Simulation summary

triclinic K$_{2}$H$_{4}$FeS$_{2}$O$_{10}$ (P$\bar{1}$)
functional: TASK
largest spin moment on one atom: 3.746 μB

hexagonal Sc$_{2}$TlRbTe$_{4}$ (P$\bar{6}$m2)
functional: DFT (PBEsol)
bulk modulus: 36 GPa

Cu5Zn2Ga (I4/mmm), +3.6% uniaxial strain along [110]
functional: v2-sregTM
computed band gap: 0.00 eV

trigonal PuTl$_{2}$Cl$_{6}$ (P$\bar{3}$m1)
functional: DFT (PBEsol)
remark: without LO-TO splitting
top optical phonon: 297 cm-1

monoclinic ordered TaMo$_{0.5}$W$_{0.5}$SiC$_{3}$ (Cm), (001)-plane biaxial strain: -1.2%
functional: SevenNet-l3i5 (machine-learned potential)
energy relative to the unstrained cell: 2.775 meV/atom
mean in-plane stress, positive in tension: -2.868 GPa

InAl2Ga2Sb5 (P1)
functional: hybrid DFT (HSE06)
volume: 30.2 Å³/atom

AgSbH6 (I4/mmm)
functional: DFT (PBEsol)
density of states within about 0.4 eV of the Fermi level: 0.128 states/eV per atom

AlSiSbN4 (R3)
functional: HSE06+BSE
binding energy of the lowest direct exciton: 0.477 eV
energy of the lowest bright exciton: 2.841 eV
refractive index at 589 nm with excitons: 2.111

hexagonal In$_{3}$AgAu$_{3}$Pd$_{2}$ (P$\bar{6}$2m), pressurized to 5 GPa
functional: DFT (r2SCAN)
remark: doubtful
density of states within about 0.2 eV of the Fermi level: 0.291 states/eV per atom

Ca2Ga6SiGe (Amm2)
functional: DFT (r2SCAN)
volume: 20.1 Å³/atom

hexagonal AuAgCs$_{6}$S$_{2}$ (P$\bar{6}$m2)
functional: AM05
energy of formation: -0.65 eV/atom

trigonal Pt$_{2}$VSSe$_{5}$ (P3m1)
functional: rev-vdW-DF2
lattice constant a: 3.675 Å
lattice constant c: 15.68 Å
density: 7.858 g/cm³
mean distance to the nearest neighbour: 2.502 Å